Simulation summary

C7H7BrN2O (P-1) | r2SCAN+rVV10 | K/G: 2.62 | longitudinal acoustic velocity: 3.36 km/s | speed of sound (transverse waves): 1.69 km/s | mean sound speed: 1.89 km/s | Debye temperature θ_D: 259 K | κ_L,min: 0.79 W/(m·K)